Simulation summary

Formula & Space group & System & Method & Remark & Result \\
\hline
AlB$_2$P$_2$Sb & P3m1 & - & HSE06 & - & unit cell dimension a 6.219 Å; unit-cell edge length b 3.590 Å; cell parameter along the c axis 8.952 Å; D$_{calc}$ 3.860 g/cm³; average nearest-neighbor distance ⟨d$_{NN}$⟩ 2.123 Å; ⟨d$_{NN}$⟩ for P 2.060 Å \\
Ag$_{12}$SnGeS$_2$O$_{16}$ & I$\bar{4}$m2 & - & PBEsol & - & volume per atom 14 Å^3/atom \\
Sc$_5$GaTe$_4$(110) slab & I4/m & 12.9 Å thick film & r²SCAN+SOC & doubtful: it includes the strain energy of another functional's geometry & surface energy per unit area 0.5 J m⁻² \\
InGa$_2$As$_2$Sb & I$\bar{4}$m2 & beryllium dopant on a gallium site, substitution level 1/10 & HSE06 & - & calculated largest energy gap near the Fermi level 0.487 eV; calculated E$_{LUMO}$ − E$_{HOMO}$ 0.000 eV \\